Simulation summary

ωB97M-V//PBE0-D3(BJ) predicts that gaseous Mo(NH2)4 has an E(S = 1) − E(S = 0) of 32.0 kJ mol⁻¹.